compound & space group & system & functional & remark & result \\
\hline
VTiZr2C4 & R3m & - & PET-MAD-S 1.6 (machine-learned potential) & - & K0 229 GPa \\
Zr4Ag3 & I4/mmm & - & HSE06 & doubtful: it includes the strain energy of another functional's geometry & formation enthalpy -0.10 eV/atom \\
Pt3SnSe8 & P-3m1 & Nb substitutional on Pt (Nb_Pt) (site 1 of 2), 1 of 9 replaced & HSE06+D3(BJ) & - & density of electronic states g(E) within roughly 0.4 eV on either side of the Fermi level 0.142 states/eV per atom \\
YSr4Te5 & I4/m & neutral Y on the Te site (Y_Te) (next to 4 Sr and 2 Y), cell size N_atoms = 30 & MS-B86bl & - & density of electronic states g(E) within roughly 0.4 eV on either side of the Fermi level 0.588 states/eV per atom \\
RhMoNbTa & F-43m & Au substitutional on Rh (Au_Rh), 1 of 8 replaced & MS-B86bl & - & density of electronic states g(E) within roughly 0.4 eV on either side of the Fermi level 0.865 states/eV per atom \\
Cu6Y6TeSe2 & P-62m & - & LDA & - & density of electronic states g(E) within roughly 0.4 eV on either side of the Fermi level 0.631 states/eV per atom \\
FeMg3O4 & Pm-3m & - & LAK & doubtful: it includes the strain energy of another functional's geometry & formation enthalpy -2.55 eV/atom \\
(010)-oriented Hf3PTe3 surface & P2_1/m & 5.7 Å thin film & GGA-PBEsol & - & density of electronic states g(E) within roughly 0.2 eV on either side of the Fermi level 0.392 states/eV per atom \\
ZrAl2PbO6 & P-3m1 & - & r²SCAN & - & calculated Eg^dir 1.540 eV \\
gillardite (H6Cu3NiO6Cl2) & - & neutral O monovacancy (V_O), 36-atom supercell, elemental reference states & GGA-PBEsol & doubtful & defect formation energy 3.11 eV \\
Mg3Y3PtSi2 & P31m & Zn substituting for Si, 1 in 12 & GGA-PBEsol & - & substitution energy 1.38 eV \\
Al4GaAs3Sb2 & I-4m2 & - & r²SCAN+D3(BJ)-ATM+SOC & doubtful: it includes the strain energy of another functional's geometry & formation enthalpy -0.39 eV/atom \\